Simulation summary

| compound | symmetry | method | modulus of rigidity (G) [GPa] | Young's modulus [GPa] |
|---|---|---|---|---|
| Rb2Ba6Sb5HO | I4/mcm, No. 140 | r²SCAN+rVV10 | 17 | 42 |
| Pd5Se8 | F-43m, No. 216 | r²SCAN+rVV10 | 13 | 36 |
| Pt2TiSi | Cmcm, No. 63 | DFT-r2SCAN | 76 | 204 |
| Sr2CuGeSi2 | Fmmm, No. 69 | DFT-PBEsol | 49 | 118 |
| CaCuIn5 | P4/mmm, No. 123 | DFT-r2SCAN | 15 | 41 |
| GdCuIn | P-62m, No. 189 | DFT-r2SCAN | 44 | 111 |
| FePdSb6 | Pn-3, No. 201 | DFT-r2SCAN | 58 | 143 |
| SrMg4Pd | Cmcm | DFT-r2SCAN | 18 | 46 |
| Zr6Ru7Al16 | Fm-3m, No. 225 | DFT-r2SCAN | 77 | 198 |
| Ti7W6O30 | P3, No. 143 | DFT-r2SCAN | 66 | 159 |
| ScAl2B6 | P6/mmm, No. 191 | DFT-r2SCAN | 109 | 277 |
| TlSc3N2 | P63/mmc, No. 194 | DFT-r2SCAN | 90 | 219 |
| Pd2PtBi | Pmma, No. 51 | r²SCAN+rVV10 | 32 | 90 |
| BaTm2O4 | Cmcm, No. 63 | DFT-r2SCAN | 65 | 168 |
| Ti2VPd | Fm-3m | DFT-r2SCAN | 53 | 140 |
| Na2BaTa2O7 | I4/mmm, No. 139 | DFT-r2SCAN | 60 | 155 |
| Sr2CuAl7 | P-4m2, No. 115 | DFT-r2SCAN | 35 | 89 |
| PtCu3 | Pm-3m, No. 221 | DFT-r2SCAN | 61 | 166 |
| La2AgSi3 | Fmmm, No. 69 | DFT-r2SCAN | 59 | 145 |
| KGeON | Pca21, No. 29 | r²SCAN+rVV10 | 38 | 99 |
| Cr7ReN16 | P-6m2, No. 187 | DFT-r2SCAN | 228 | 546 |
| ZrTaN2 | P4/mmm, No. 123 | DFT (LDA) | 164 | 423 |
| GaVO2 | C2/m, No. 12 | r²SCAN+U | 78 | 196 |
| FeZn | P4/mmm, No. 123 | DFT-r2SCAN | 56 | 147 |